Simulation summary

We ran r²SCAN with HSE06 band edges on a Si-on-B substitution in Sr3SbBO3 [#194] (growth conditions giving the lowest defect formation energy) and found that its formation energy (charge +1, Fermi level at VBM) is 0.50 eV, its formation energy (charge 0, Fermi level at VBM) is 1.42 eV and its formation energy (charge -1, Fermi level at VBM) is 3.08 eV.

We ran r²SCAN with HSE06 band edges on a native Sm interstitial in RbSmO2 [#166] (remark: further charges may be stable) and found that its number of unpaired non-4f electrons (q = +3) is 0.00, its number of unpaired non-4f electrons (q = +2) is 1 and its number of unpaired non-4f electrons (q = +1) is 2.

When the (1 3 0) surface of Ca2BiO2(AsO4) [#36] (CaO termination above O, from the bulk band edges) is calculated with HSE, the electron affinity is 1.54 eV.

When the CaVO2(01-15) surface [#166] (a half-occupied layer of O termination above a half-occupied layer of V, a half-occupied layer of O and Ca) is calculated with r²SCAN+U, the γ_surf is 1.74 J m⁻².